1. MgZnO2 (P-4m2), +1% biaxial strain in the (001) plane: GGA-PBE lowest optical phonon at the zone centre (negative if imaginary) 184.9 cm⁻¹
2. SnWO5 (Pmn21): PET-OMat-S (machine-learned potential) (remark: doubtful) lowest optical phonon at the zone centre (negative if imaginary) -29.69 cm⁻¹